Formula; System; Functional; Remark; Result
SiI2N(C(CH3)(NCH3))(CH3) adsorbed on Ru/Si-terminated CsCl-type RuSi(110); -; r2SCAN+rVV10//rev-vdW-DF2; the same calculation in rev-vdW-DF2 missed its lab check; formation energy w.r.t. CH4(g), NH3(g), SiH4(g), HI(g) and H2(g) 0.49 eV
substitutional fluorine impurity (F_O) in amorphous In-Ga-Zn-O of composition In:Ga:Zn = 2:3:1; EF = E_CBM, chemical potentials from ½F2 and ½O2, O site with bonds of 1.91 Å to Ga, 1.95 and 1.98 Å to Zn and 2.20 Å to In before substitution; DD-PBE0; "a learned potential made the glass; not checked against measurements; one site in one model; the ion has left its site, so it's more like an interstitial near a neutral vacancy"; formation energy at charge -1 0.17 eV
O vacancy near the interface of a HfO2 and SiO2 bilayer on Si(001), HfO2 outermost; 2.2 Å into the amorphous SiO2 from interface 4, the lower (001) face of Si against SiO2, at a site bonded to 2 Si, Fermi level at the VBM of Si, against O2 molecules; HISS; "one site in one model; not checked against measurements"; "formation energy of the defect with charge q = +1 5.68 eV; formation energy of the defect with charge q = 0 5.52 eV"
HCOO adsorbed on Mo(110) precovered with 7.1 F per nm²; 1.12 nm² cell; RPBE//rev-vdW-DF2; "the same calculation in rev-vdW-DF2 missed its lab check on clean surfaces; the layer rearranges into a higher form than its reference, and a lower one may exist"; "formation energy relative to H2O(g), CH4(g) and H2(g) 1.68 eV; ΔE_ads relative to the clean surface (positive = weaker adsorption) 0.70 eV"
interstitial O in amorphous In-Ga-Zn oxide (In:Ga:Zn = 3:2:1); at a site where it rests at charge 0 as a peroxide ion, with O bonded to Ga at 1.91 Å, In at 2.16 Å, and O bonded to Zn at 1.98 Å, Ga at 2.01 Å, Fermi level at the conduction band minimum, against ½O2; HISS; "a learned potential made the glass; not checked against measurements, and a related check on crystals missed; one site in one model"; "formation energy at charge 0 0.63 eV; formation energy at charge -2 -1.92 eV"
interstitial O2 in a-In2O3; site next to a void, relaxing at q = 0 to triplet O2 with no O–metal bonds, Fermi level at the CBM, referenced to gas-phase O2; HSE; "a learned potential made the glass; not checked against measurements, and a related check on crystals missed; without dispersion; one site in one model; includes a lasting rearrangement of the glass"; formation energy at charge -2 1.34 eV
atomic Sc adsorbed on Al/Sc-terminated Al3Sc(111) precovered with 10.3 N per nm²; slab cell with a surface area of 1.16 nm²; RPBE//rev-vdW-DF2; "the same calculation in rev-vdW-DF2 missed its lab check on clean surfaces; the surface itself rearranges; may include a further rebuilding of the surface"; "ΔE_form vs. Sc(s) -1.71 eV; ΔE_ads relative to the clean surface (positive = weaker adsorption) -2.12 eV"
Al(Me-amd)(C2H5)/IrAl(110) (Al/Ir termination); Me-amd: N,N'-dimethylacetamidinate; r2SCAN+rVV10//rev-vdW-DF2; the same calculation in rev-vdW-DF2 missed its lab check; formation energy referenced to solid Al and gas-phase CH4, NH3 and H2 2.88 eV
substitutional nitrogen impurity (N_O) in amorphous In-Ga-Zn-O of composition In:Ga:Zn = 4:2:3; O site, bond lengths before defect formation: 1.85 Å to Ga, 1.87 Å to Zn, 2.14 Å to In, εF at CBM, vs. ½N2 and ½O2; r²SCAN; "a learned potential made the glass; not checked against measurements, and a related check on crystals missed; one site in one model"; "formation energy at charge +1 5.30 eV; formation energy at charge -1 4.16 eV"
CHCHCH adsorbed on the Si-precovered (13.0 nm⁻²), Ni/Si-terminated (111) surface of NiSi; slab cell with a surface area of 1.16 nm²; RPBE//rev-vdW-DF2; the same calculation in rev-vdW-DF2 missed its lab check on clean surfaces; "formation energy referenced to gas-phase CH4 and H2 3.70 eV; ΔE_ads relative to the clean surface (positive = weaker adsorption) 0.35 eV"
adsorbed CH3C(CH3)OH on Ru(0001); -; rev-vdW-DF2; this method missed its lab check; formation energy relative to CH4(g), H2O(g) and H2(g) 1.70 eV
interstitial O atom in the vicinity of the SiO2/Si3N4 interface; 2.4 Å into the amorphous Si3N4 from interface 1, bonded to 2 Si at charge 0, bonded to 2 Si at charge -2, Fermi level at the VBM of amorphous Si3N4, against O2 molecules; HISS; "one site in one model; not checked against measurements"; "formation energy of the defect with charge q = 0 -2.01 eV; formation energy of the defect with charge q = -1 0.91 eV; formation energy of the defect with charge q = -2 2.91 eV"
atomic N adsorbed on Si-terminated CoSi2(111) precovered with 16.1 Si per nm²; slab cell with a surface area of 1.12 nm²; optB88-vdW//rev-vdW-DF2; "the same calculation in rev-vdW-DF2 missed its lab check on clean surfaces; the surface itself rearranges"; "formation energy referenced to gas-phase NH3 and H2 0.86 eV; ΔE_ads relative to the clean surface (positive = weaker adsorption) -0.30 eV"
BBB adsorbed on Co/Si-terminated CoSi(100); -; optB88-vdW//rev-vdW-DF2; "the same calculation in rev-vdW-DF2 missed its lab check; the surface itself rearranges; an adsorbed atom has sunk below the surface"; formation energy referenced to gas-phase BH3 and H2 -1.47 eV
CH(SiCl2)CHCHCHCH ring adsorbed on the silicon-terminated (210) face of HfSi (axes ordered b < c < a); -; optB88-vdW//rev-vdW-DF2; the same calculation in rev-vdW-DF2 missed its lab check; formation energy with HCl(g), SiH4(g), CH4(g) and H2(g) as reference species 1.84 eV
Si(CH3)(N(C(CH3)(NCH3))(CH3)) adsorbed on Ir(111); -; optB88-vdW//rev-vdW-DF2; the same calculation in rev-vdW-DF2 missed its lab check; formation energy with CH4(g), NH3(g), SiH4(g) and H2(g) as reference species 0.95 eV